interstitial H atom close to the interface of a-Al2O3 with bixbyite-type In2O3(001), site 2.3 Å deep in the bixbyite In2O3 from interface 1, bound to 1 O (charge +1) or to 2 In (charge -1) by HISS (remark: one site in one model; one charge is only metastable; its depth differs with its charge; the same calculation in HSE06 missed its lab check) -> thermodynamic charge transition level ε(+1/-1) above the valence-band maximum of bixbyite In2O3 4.12 eV